Simulation summary

Within r²SCAN+rVV10, MoRb6P4 (P63mc) is found to have a mh (∥ ab) of 1.7 m_e and a mh* along c of 2.4 m_e.

Within r²SCAN+rVV10, RbAg2PSe2S2 (C2) is found to have a cell volume per atom of 24 Å3/atom.

Within HSE, Y3ScO6 (R-3) is found to have a calculated electronic band gap of 6.2 eV.

Within r²SCAN, RhMnZrHf (P4mm) is found to have a bulk modulus B of 178 GPa.

Within r²SCAN+rVV10, Ti4OS8Cl6 (C2/c) is found to have an energy spacing of the two uppermost valence bands of 0.00 eV.

Within r²SCAN, Sn4Pt3Ir (P2/m) (remark: metallic, and in good metals electrons carry most of the heat) is found to have a Pugh's ductility index (B/G) of 2.89, a longitudinal wave speed cL of 4.13 km s⁻¹, a shear-wave speed cs of 2.01 km s⁻¹, a Debye-averaged speed of sound of 2.26 km s⁻¹, a Debye temperature of 247 K and a minimum phonon thermal conductivity of 0.61 W m-1 K-1.

UPtIn (P-62m) was studied in r²SCAN, where its ΔHf equals -0.8 eV/atom.

CrAgBaSe3 (P21/m) was studied in r²SCAN, where its elastic constant C46 equals -2.0 GPa.

ordered Y2GeSe0.5S0.5 (P2/m) was studied in r²SCAN, where its CIE L* equals 65, its a* equals 3, its CIELAB b* (+ yellow, − blue) equals 1 and its CIELAB chroma equals 3.

Within r²SCAN, LiCe2CuO2Se2 (P-4m2) is found to have a cell volume per atom of 18 Å3/atom.

Within r²SCAN+U, CoNa2F4 (Pbam) is found to have an absolute value of the nuclear quadrupole coupling constant of cobalt of 90.9 MHz and a highest ν_NQR(Co) of 18.5 MHz.

Na2Cu3(SeO3)4·4H2O (P21/c) was studied in r²SCAN+U, where its magnetic transition temperature from mean-field theory (MFT) equals 26 K, its Weiss temperature equals -32 K, its total magnon bandwidth W_mag equals 16 meV, its maximum magnon velocity v_max equals 5.1 km s⁻¹ and its spin-wave velocity along the slowest direction equals 0.79 km s⁻¹.